{"compound": "gas-phase dissociative ionization e⁻ + Hdmamp → dmamp⁺ (rearranged) + H + 2 e⁻", "system": "parent molecule: 1-dimethylamino-2-methyl-2-propanol, dmamp: 1-dimethylamino-2-methyl-2-propoxyl radical", "method": "CCSD(T)//ωB97X-D3(BJ)", "thermochemical threshold energy at 0 K [eV]": 9.11}
{"compound": "gas-phase dissociative ionization e⁻ + CrCp(CO)2(NO) → CrCp(CO)2⁺ + NO + 2 e⁻", "method": "PBE0-D3(BJ)//ωB97X-D3(BJ)", "remark": "not checked against measurements; the double hybrid and the other functionals disagree", "thermochemical threshold energy at 0 K [eV]": 8.98}
{"compound": "gas-phase dissociative electron attachment e⁻ + YCp2H → YCp2⁻ + H", "method": "PBE0-D3(BJ)//ωB97X-D3(BJ)", "remark": "not checked against measurements", "thermochemical threshold energy at 0 K [eV]": 2.66}
{"compound": "gas-phase dissociative ionization e⁻ + HfF4(NCMe) → HfF3(NCMe) + F⁺ + 2 e⁻", "system": "NCMe: acetonitrile", "method": "CCSD(T)//ωB97X-D3(BJ)", "remark": "not checked against measurements", "thermochemical threshold energy at 0 K [eV]": 23.86}
{"compound": "dissociative electron ionisation of an isolated WFCl5 molecule giving neutral WCl5, F⁺ and 2 outgoing electrons", "method": "CCSD(T)//ωB97X-D3(BJ)", "remark": "not checked against measurements; some of this molecule's thresholds have a large triples correction", "thermochemical threshold energy at 0 K [eV]": 21.06}
{"compound": "gas-phase dissociative ionization e⁻ + Ti(CH2Ph)Cl3 → TiCl3⁺ + CH2Ph + 2 e⁻", "method": "r2SCAN-D4//ωB97X-D3(BJ)", "remark": "not checked against measurements", "thermochemical threshold energy at 0 K [eV]": 10.58}
{"compound": "gas-phase dissociative electron attachment e⁻ + GeMe3(SMe) → GeMe3 + SMe⁻", "method": "CCSD(T)//ωB97X-D3(BJ)", "remark": "not checked against measurements", "thermochemical threshold energy at 0 K [eV]": 1.63}
{"compound": "the gas-phase dissociative ionization e⁻ + TeMe(NEt2) → Te(NEt2) + CH3⁺ + 2 e⁻", "method": "PBE0-D3(BJ)//ωB97X-D3(BJ)", "remark": "not checked against measurements", "thermochemical threshold energy at 0 K [eV]": 12.00}
{"compound": "gas-phase dissociative electron attachment e⁻ + Ti(NMe2)3(O2CH) → Ti(NMe2)3 + O2CH⁻", "method": "B2GP-PLYP-D3(BJ)//ωB97X-D3(BJ)", "remark": "not checked against measurements", "thermochemical threshold energy at 0 K [eV]": 1.82}
{"compound": "gas-phase dissociative electron attachment e⁻ + Ti(CH2Ph)Cl3 → TiCl3⁻ + CH2Ph", "method": "r2SCAN-D4//ωB97X-D3(BJ)", "remark": "not checked against measurements", "thermochemical threshold energy at 0 K [eV]": 0.08}
{"compound": "the gas-phase dissociative ionization e⁻ + Pd(OH)(Me-amd) → Pd(Me-amd)⁺ + OH + 2 e⁻", "system": "Me-amd: N,N'-dimethylacetamidinato", "method": "r2SCAN-D4//ωB97X-D3(BJ)", "remark": "not checked against measurements", "thermochemical threshold energy at 0 K [eV]": 9.60}
{"compound": "the gas-phase ion-pair formation e⁻ + GaBr3(OMe2) → GaBr2(OMe2)⁺ + Br⁻ + e⁻", "method": "CCSD(T)//ωB97X-D3(BJ)", "remark": "not checked against measurements", "thermochemical threshold energy at 0 K [eV]": 6.95}
{"compound": "gas-phase dissociative ionization e⁻ + TiCl3(hmds) → TiCl2(hmds) + Cl⁺ + 2 e⁻", "system": "hmds: bis(trimethylsilyl)amido", "method": "r2SCAN-D4//ωB97X-D3(BJ)", "remark": "not checked against measurements", "thermochemical threshold energy at 0 K [eV]": 17.31}
{"compound": "the gas-phase dissociative ionization e⁻ + NbCl4(OtBu) → NbCl4 + OtBu⁺ (rearranged) + 2 e⁻", "method": "r2SCAN-D4//ωB97X-D3(BJ)", "remark": "not checked against measurements", "thermochemical threshold energy at 0 K [eV]": 9.40}
{"compound": "gas-phase dissociative electron attachment e⁻ + Ge(OH)(iPr-amd) → Ge(OH)⁻ + iPr-amd", "system": "iPr-amd: N,N'-diisopropylacetamidinato", "method": "PBE0-D3(BJ)//ωB97X-D3(BJ)", "remark": "not checked against measurements", "thermochemical threshold energy at 0 K [eV]": 3.01}
{"compound": "the gas-phase dissociative ionization e⁻ + S(NMe2)2 → S(NMe2)⁺ + NMe2 + 2 e⁻", "method": "CCSD(T)//ωB97X-D3(BJ)", "remark": "not checked against measurements", "thermochemical threshold energy at 0 K [eV]": 9.74}